crystal & space group & system & theory & remark & result \\
\hline
Au3In3Sn & R-3 & - & MVS & - & density of states within about 0.4 eV of the Fermi level 0.376 states/eV per atom \\
Ca$_4$BiAsO & #63 & - & SCAN & - & calculated band gap 1.2 eV \\
NbMg4SbAs6 & Cm & - & DFT-PBEsol & - & reflectance at 589 nm 37.47 %; refractive index at 589 nm 3.496; extinction coefficient at 589 nm 1.466; refractive index at 193 nm 1.357; extinction coefficient at 193 nm 2.074 \\
RuB$_2$ & - & slab cut parallel to the (110) plane, about 7 Å thick & hybrid DFT (HSE06) & - & calculated band gap 0.0 eV \\
LaCo$_2$Ga$_5$ & #71 & (010) face, 13.7 Å film & HSE03 & - & work function 3.9 eV \\
ThFe$_2$Ge$_2$ & #139 & (101) face, 11.3 Å film & HSE03 & - & net moment 1.0 μB/atom \\
2H-TaSe$_2$ & - & point defect Cu$_{Ta}$, 1 in 8 & DFT (LDA) & - & density of states within about 0.4 eV of the Fermi level 0.538 states/eV per atom \\
Sc$_6$Sn$_2$N & #225 & (111) face, 5.1 Å film & DFT (r2SCAN) & - & density of states within about 0.2 eV of the Fermi level 1.141 states/eV per atom \\
Cs$_3$Bi$_2$Cl$_9$ & #150 & (0001) face, 9.4 Å film & DFT-PBEsol & - & ionization energy 6.4 eV \\
TaMo6 & R-3 & - & PET-OMat-S (machine-learned potential) & - & volume 16 Å³/atom \\
Ru & - & (10$\bar{1}$1) face, 6.1 Å film & hybrid DFT (HSE06) & doubtful: it includes the strain energy of another functional's geometry & surface energy 3.4 J/m2 \\
PdNiSi$_2$ & #11 & - & WC & - & density of states within about 0.4 eV of the Fermi level 0.312 states/eV per atom \\
Ga4Al2BP7 & R3m & - & SOGGA & - & calculated widest gap near the Fermi level 0.684 eV; calculated gap between filled and empty levels 0.684 eV \\
Al$_4$CO$_4$ & #36 & (110) face, 9.6 Å film & rSCAN & doubtful: it includes the strain energy of another functional's geometry & surface energy 2.6 J/m2 \\
Sc2Cu4AlGa5 & Cmmm & - & DFT-PBEsol & - & density of states within about 0.4 eV of the Fermi level 0.300 states/eV per atom; shear modulus (Hill average) 64.66 GPa; Young's modulus (Hill average) 162.2 GPa; highest zone-centre vibration of the computed cell 430.1 cm⁻¹; Poisson's ratio (Hill average) 0.254; longitudinal speed of sound in a polycrystal 5.461 km/s \\
Sn$_5$S$_4$Se$_6$ & #156 & point defect Sb$_{Sn}$ (site 4 of 5), 1 in 15 & r²SCAN+rVV10 & - & substitution energy 1.0 eV \\